DFT results

The Y$_\text{Hf}$–Ti$_\text{Hf}$ pair in ordered Hf$_{0.5}$Zr$_{0.5}$O$_2$ (No. 7) (polar orthorhombic phase, Hf and Zr in alternate (001) planes, charge 0, spin 1/2, about C1 symmetry, nucleus: O with 1 Hf at 2.13 Å, 1 Ti at 2.14 Å, 1 O at 2.26 Å and 1 Zr at 2.27 Å, with the most spin) was studied in HSE06 (remark: a lower, rearranged state exists), where its isotropic hyperfine parameter a for ¹⁷O equals -61.2 MHz, its axial component of the ¹⁷O hyperfine tensor, (A∥ − A$_{iso}$)/2 equals -95.8 MHz, its C$_Q$(¹⁷O) equals -9.41 MHz, its nuclear quadrupole coupling asymmetry η equals 0.06, its Voronoi spin population of the atom equals 0.612 electrons and its s-orbital spin population in the atom's PAW sphere equals 0.012 electrons.